Simulation summary

Formula  Case  Functional  Remark  Net s spin on the atom (in its PAW sphere) [electrons]  Net p spin on the atom (in its PAW sphere) [electrons]  Net d spin on the atom (in its PAW sphere) [electrons]
amorphous InGaZnO4  Ga atom (neighbours O at 1.84, 1.84 and 1.90 Å; nearest metal Zn at 3.03 Å; 1.73 Å from the defect) with the most spin in its sphere at an O vacancy (charge +1; the missing O was bonded to 1 Ga and 2 Zn; nearest metals Ga at 1.7 Å, Zn at 2.1 Å, Zn at 2.4 Å, Ga at 3.2 Å and Ga at 3.4 Å)  LAK on r2SCAN geometries  a learned potential made the glass; it may ionize in a larger cell; this form is never the stable one in HSE06  0.109  0.094  0.004